{"compound": "orthorhombic NaTh2P3", "space_group": "Immm", "method": "r2SCAN+rVV10", "mean electron mass [electron masses]": 0.36}
{"compound": "Mg2CdZn2Te5", "space_group": "I-4m2", "method": "r2SCAN+rVV10", "mean electron mass [electron masses]": 0.16}
{"compound": "Li2Ca5F12", "space_group": "C2/m", "method": "DFT (r2SCAN)", "mean electron mass [electron masses]": 0.64}
{"compound": "C12H22CdN4O14", "space_group": "P-1", "method": "r2SCAN+rVV10", "mean electron mass [electron masses]": 18.00}
{"compound": "orthorhombic YO (yttrium(II) oxide)", "space_group": "Pmmn", "method": "DFT (r2SCAN)", "mean electron mass [electron masses]": 3.20}
{"compound": "tetragonal YAgCr2O8", "space_group": "I-4", "method": "DFT (r2SCAN)", "mean electron mass [electron masses]": 1.70}
{"compound": "Gd3SbO3", "space_group": "C2/m", "method": "DFT (r2SCAN)", "mean electron mass [electron masses]": 2.50}
{"compound": "monoclinic Na2ErYTe4", "space_group": "P2/m", "method": "r2SCAN+rVV10", "mean electron mass [electron masses]": 0.48}
{"compound": "monoclinic BiAuO2", "space_group": "P21/m", "method": "DFT (r2SCAN)", "mean electron mass [electron masses]": 0.35}
{"compound": "monoclinic Ba2BiTaS6", "space_group": "C2/m", "method": "r2SCAN+rVV10", "mean electron mass [electron masses]": 0.24}
{"compound": "tetragonal Fr3Pb2F7", "space_group": "I4/mmm", "method": "DFT (r2SCAN)", "mean electron mass [electron masses]": 0.57}
{"compound": "tetragonal Cs5AsP4S12", "space_group": "P42/m", "method": "r2SCAN+rVV10", "mean electron mass [electron masses]": 4.40}
{"compound": "monoclinic C16H13BrO2", "space_group": "P21", "method": "r2SCAN+rVV10", "mean electron mass [electron masses]": 4.50}
{"compound": "cubic Ba4CeV3O12", "space_group": "Im-3m", "method": "r2SCAN+U", "mean electron mass [electron masses]": 2.90}
{"compound": "triclinic Sr4Zr4O11", "space_group": "P1", "method": "DFT (r2SCAN)", "mean electron mass [electron masses]": 1.10}
{"compound": "orthorhombic Ba2SrTi3O9", "space_group": "Cmm2", "method": "DFT (r2SCAN)", "mean electron mass [electron masses]": 0.70}
{"compound": "orthorhombic Sr2MnZrS5", "space_group": "Cmc21", "method": "DFT (r2SCAN)", "mean electron mass [electron masses]": 0.67}
{"compound": "Mg2HgF6", "space_group": "P-31m", "method": "DFT (r2SCAN)", "mean electron mass [electron masses]": 0.62}
{"compound": "monoclinic Ba3Ho2Cu2PtO10", "space_group": "C2/m", "method": "DFT (r2SCAN)", "mean electron mass [electron masses]": 26.00}
{"compound": "monoclinic RbNaMgCl4", "space_group": "P21/m", "method": "r2SCAN+rVV10", "mean electron mass [electron masses]": 0.43}
{"compound": "tetragonal LaAcNpN4", "space_group": "I4mm", "method": "DFT (r2SCAN)", "mean electron mass [electron masses]": 0.83}
{"compound": "monoclinic Sn3F8 (tritin octafluoride)", "space_group": "P21/c", "method": "r2SCAN+rVV10", "mean electron mass [electron masses]": 0.78}
{"compound": "triclinic BaWN3", "space_group": "P1", "method": "DFT (r2SCAN)", "mean electron mass [electron masses]": 0.93}
{"compound": "monoclinic K2NaErCl6", "space_group": "P21/c", "method": "r2SCAN+rVV10", "mean electron mass [electron masses]": 9.90}